First-principles data

HSE06 hybrid DFT run on copper substituting for gallium near the interface of amorphous Al2O3 on amorphous InGa3Zn2O8, layer: amorphous InGa3Zn2O8, distance from interface 1: 0.4 Å, bonded atoms: 4 O (remark: one site in one model; a metastable level; the glass itself may hold the carrier; includes a wider rearrangement of the stack; involves a charge at which the stack's own anions bond to each other; not converged with the cell's size; an unsure charge correction; a broken-symmetry spin state; its depth differs with its charge; includes rebonding) finished: energy of the vertical +4 → +3 charge transition level measured from the valence band edge of amorphous InGa3Zn2O8 = 2.24 eV, configuration coordinate displacement ΔQ for the +4/+3 transition = 16.2 amu^½ Å